DFT results

Q: What does DD-PBE0 on HSE06 geometries give for the vacancy-titanium pair (VO–TiHf) in baddeleyite-type HfO2 (charge -1, spin 1/2, on the O site with 3 Hf at a mean 2.08 Å, about C1 symmetry, nucleus: Hf with 7 O at 2.05 to 2.24 Å, 3.55 Å from the atom with the most spin)?
A: The net spin on the atom (in its Voronoi cell) is 0.002 electrons.

Task: estimate the DD-PBE0 on HSE06 geometries result for interstitial Ti in 4H-SiC (space group P63mc) (4H polytype, charge +3, spin 1/2, about Cs symmetry, nucleus: Ti with 6 C at 1.96 to 2.42 Å and 6 Si at 2.23 to 2.54 Å, part of the defect and with the most spin).
Answer: net spin on the atom (in its Voronoi cell) 0.606 electrons

Task: estimate the r2SCAN on HSE06 geometries result for C on Si's site next to interstitial N in diamond cubic Si (space group Fd-3m) (charge 0, spin 1/2, about C1 symmetry, nucleus: Si with 4 Si at 2.36 to 2.44 Å, 5.74 Å from the atom with the most spin).
Answer: net spin on the atom (in its Voronoi cell) 0.048 electrons

Task: estimate the DD-PBE0 on HSE06 geometries result for germanium substituting for silicon (GeSi) in beta-Si3N4 (space group P6_3/m) (charge -1, spin 1/2, about Cs symmetry, nucleus: Si with 4 N at 1.71 to 1.74 Å, 5.88 Å from the atom with the most spin, mean of 2 alike) (remark: this charge is never the stable one).
Answer: net spin on the atom (in its Voronoi cell) 0.005 electrons

Q: What does DD-PBE0 on HSE06 geometries give for the gallium-boron pair (GaSi–BSi) in low quartz (SiO2) (charge -1, spin 1/2, about C1 symmetry, nucleus: Si with 4 O at 1.60 to 1.62 Å, 3.56 Å from the atom with the most spin)?
A: The net spin on the atom (in its Voronoi cell) is 0.001 electrons.

Task: estimate the DD-PBE0 on HSE06 geometries result for interstitial B in zinc-blende SiGe (space group F-43m) (an ordered alloy, charge 0, spin 1/2, about Cs symmetry, nucleus: Si with 4 Ge at 2.37 to 2.40 Å, 5.5 Å from the atom with the most spin, mean of 2 alike) (remark: this charge is never the stable one).
Answer: net spin on the atom (in its Voronoi cell) 0.014 electrons

Task: estimate the DD-PBE0 on HSE06 geometries result for aluminum substituting for silicon (AlSi) in orthorhombic Si2N2O (space group Cmc2_1) (charge 0, spin 1/2, about C1 symmetry, nucleus: Si with 1 O at 1.61 Å and 3 N at 1.71 to 1.76 Å, 1.76 Å from the atom with the most spin, mean of 2 alike).
Answer: net spin on the atom (in its Voronoi cell) -0.003 electrons